DFT results

According to PBEsol0, LiRbGeF₆ (P312) (biaxial ε∥ = +1%, (112̄0) plane) has a computed E_gap of 9.35 eV.